Calculated properties

r²SCAN predicts that cleavage through a sheet of Zr on Mo sites in the (100) plane of Mo in Im-3m (2.52 Zr per nm² or 1 per 4 primitive cells of the plane, neutral cell, cut between atomic planes 1.58 Å apart) (remark: this method missed its lab check; r2SCAN probably overstates the clean faces' magnetism) has a change in the relaxed work of separation per Zr atom (its segregation energy from the crystal to the new surface, negative if it embrittles) of -1.13 eV and a relative change in the relaxed work of separation (from the pure crystal's) of -6.7 %.

DD-PBE0 + transition-state theory with r²SCAN prefactors gives interstitial H in loosely packed, low-density amorphous InGaZnO4 (5.53 g/cm³) (averaged over sites) (remark: a learned potential made the glass; not checked against measurements) a log10 of the lowest-barrier hop's rate per second (charge +1, the proton moves to another O, at 100 °C) of 4.3 and a log10 of the lowest-barrier hop's rate per second (charge +1, the proton moves to another O, at 250 °C) of 6.7.

HISS + one-dimensional multiphonon theory with HSE06 coupling predicts that a complex of a Cd substitutional on Ga and the Ga vacancy in gallium mononitride (total magnetic moment 1 μB for q = +1 and 0 μB for q = 0) (remark: the same atoms are lower as another defect; from an extrapolated curve; such values missed their lab check badly, and real capture can be far faster) has a direct multiphonon capture cross-section at 300 K (hole capture at charge 0) of 6.1e-17 cm².

HSE predicts that an N atom (bonded to 1 H at 1.04 Å and 3 Si at 1.79 to 1.90 Å; 5.2 Å from the defect's centre; 1.6 Å into the amorphous Si3N4 from the interface) at an N vacancy (charge +1; 1.2 Å into the amorphous Si3N4 from the interface) in a stack of Si(111)–Si3N4 interface (remark: one small model of the interface; atoms move off their sites) has an intrinsic-atomic-orbital (IAO) charge of N (ground state) of -0.93 e.

rev-vdW-DF2 predicts that an ordered monolayer of the amine C12H27N (R-NH2 → RNH2*, R = dodecyl) on (111) face of bare iridium (areal density 4.49 nm⁻², 2-molecule supercell) (remark: this kind of calculation missed its lab check; such changes were mostly too negative) has a change in work function on coating of -3.44 eV.

LAK on r²SCAN geometries gives an O atom (bonded to 2 Ga and 1 Zn; 3.82 Å from the defect) at an O vacancy (charge +2; the missing O was bonded to 1 In, 1 Ga and 1 Zn; nearest metals Ga at 2.4 Å, Zn at 2.6 Å, In at 2.6 Å, Ga at 2.8 Å and Ga at 2.9 Å) in amorphous In-Ga-Zn oxide (In:Ga:Zn = 1:4:1) (remark: such values missed their lab check; a learned potential made the glass) a quadrupole coupling C_Q of ¹⁷O of 5.28 MHz.

HSE06 ΔSCF on r²SCAN+rVV10 geometries predicts that an N atom (in a molecule with no bond to the surface; bonded to 2 H and C; accepting an H bond from O, donating an H bond to O) of intact adsorbed BuNH2 on OH/H-terminated Si(100)-(2×1) (one of each per dimer, all OH on the same side of the dimer row) (0.85 nm⁻² coverage) (remark: not checked against measurements; the surface is metastable, as it has a lower form) has a core-level N 1s binding-energy shift (relative to N bonded to 2 H and C in gaseous BuNH2) of -1.11 eV.

rev-vdW-DF2 predicts that CoCl2(ad) → CoCl(ad) + Cl(ad) on Co/Si-terminated CoSi(100) precovered with 20.5 × 10¹⁴ Co atoms/cm² (surface cell area 1.17 nm²) (remark: this method missed its lab check on clean surfaces' barriers; it may split as it lands) has an activation barrier from the adsorbed reactant of 0.10 eV.

HSE predicts that an O vacancy with added Cl near the interface of orthorhombic Hf0.5Zr0.5O2(100) on amorphous Al2O3 (0.7 Å into the amorphous Al2O3 from interface 1) (remark: one site in one model; not checked against measurements) has a binding energy (positive if bound) relative to a free Cl atom (charge +1 before and after) of 2.90 eV and a binding energy (positive if bound) relative to a free Cl atom (Fermi level at the CBM of orthorhombic Hf0.5Zr0.5O2) of 2.10 eV.

HSE06 on r²SCAN geometries gives an O atom (bonded to 1 Ga and 2 Zn; 3.12 Å from the defect) at an O vacancy with one H 4.2 Å away (charge -1; as H on metal; the missing O was bonded to 1 Ga and 3 Zn; the metals nearest to the vacant site are Zn at 1.4 Å, Zn at 1.4 Å, Zn at 1.6 Å, Zn at 3.4 Å and Zn at 3.4 Å) in amorphous In-Ga-Zn oxide (In:Ga:Zn = 1:3:6) (remark: such values missed their lab check; a learned potential made the glass; metals trap two of the electrons, and in HSE06 such forms are almost never as stable as charge +1) a quadrupole coupling C_Q of ¹⁷O of 5.00 MHz.

DD-PBE0 predicts that O_i defect in amorphous In-Ga oxide, cation ratio In:Ga = 3:1 (site hosting a peroxo group at defect charge 0, one O having Ga and In neighbors at 2.04 and 2.14 Å respectively, its partner three In at 2.16, 2.32 and 2.40 Å) (remark: a learned potential made the glass; not checked against measurements, and a related check on crystals missed; a single hole may be bound too weakly; one site in one model; includes a lasting rearrangement of the glass) has a transition level below conduction band (0/-1) of 0.28 eV.

HSE06 ΔSCF on r²SCAN+rVV10 geometries gives a C atom (bonded to 3 H and C; 2.7 Å above the adsorbate-free surface's top heavy atom) of intact adsorbed GaEt3 on (0001) surface of β-Si3N4 with OH and NH coverages of 6.0 and 6.0 nm⁻² (0.67 nm⁻² coverage) (remark: its lab check passed, but had no case like this; the surface is metastable, as it has a lower form) a core-level C 1s binding energy (from the vacuum level of the adsorbate-free surface, calibrated to one measured line) of 289.30 eV.

r²SCAN+rVV10 gives the band of the skeletal bend at CH bonded to two C and Hf (mixed with the skeletal bend at C bonded to three C and Hf; Hf-C stretch of C bonded to three C and Hf; the 3rd highest in wavenumber of 3 such; 2 modes per cell) at the reacting site after the step O-H* + Hf(MeCp)2Me(OMe) → O-Hf(MeCp)2Me* + MeOH on OH-terminated α-cristobalite SiO2(101) with 4.9 single Si-OH groups per nm² (cell area 1.6 nm²) (remark: the product may have lower forms) a share of the named motion in the band of 27 %.

HSE06 on r²SCAN geometries gives a hydroxyl's O at interstitial H (charge +1) in amorphous InGaZnO_x (In/Ga/Zn molar ratio 4/2/3) (remark: such values missed their lab check; a learned potential made the glass; some sites aren't minima in HSE06; some sites include a lasting rearrangement of the glass) a size of the quadrupole coupling C_Q of ¹⁷O (mean over 24 sites) of 5.27 MHz, a size of the quadrupole coupling C_Q of ¹⁷O (lowest of 24 sites) of 3.23 MHz, a size of the quadrupole coupling C_Q of ¹⁷O (highest of 24 sites) of 6.84 MHz, a scatter (1σ) of the size of the quadrupole coupling C_Q of ¹⁷O (over 24 sites) of 1.06 MHz and a size of the quadrupole coupling C_Q of ¹⁷O (mean over the 4 sites where it's bonded to 3 In) of 5.83 MHz.

binary-encounter-Bethe (BEB) theory on G0W0 levels//ωB97X-D3(BJ) predicts that gaseous SiH3(NCO) (name: (isocyanato)silane) (remark: not checked against measurements) has an electron energy at the peak of the ionization cross section of 79 eV.

a mean-field microkinetic model on rev-vdW-DF2 (worse than guessing on published processes) gives TiSi2 growth by thermal ALD from successive pulses of Ti(C6H6)2, SiH4 and H2 on a C54-TiSi2(111) substrate with Si termination (doses: 10 Pa for 2 s then 100 Pa for 10 s then 100 Pa for 10 s, with 5 s purges) (remark: this model missed its lab check; the model has no sink for the precursor's carbon, so any that stays limits growth; saturation is unsure, as dense layers rebuild the surface; no growth of TiSi2, with solid SiC favoured; that may be false, as this functional puts deposition too far uphill) a net Si growth per cycle (300 °C) of 0.071 atoms/nm² and a net Ti growth per cycle (300 °C) of 0.036 atoms/nm².